Simulation summary

- baddeleyite-type HfO₂, Al–Si defect pair (AlHf–SiHf), charge 0, spin 1/2, about C1 symmetry, nucleus: Hf with 7 O at 2.02 to 2.29 Å, 2.15 Å from the atom with the most spin: HSE (remark: a lower, rearranged state exists; the isotropic part lacks core polarization) ¹⁷⁷Hf principal hyperfine coupling constant (smallest in magnitude) -8.61 MHz, intermediate-magnitude principal value of the ¹⁷⁷Hf hyperfine tensor -12.2 MHz, largest-magnitude principal value of the ¹⁷⁷Hf hyperfine tensor -12.6 MHz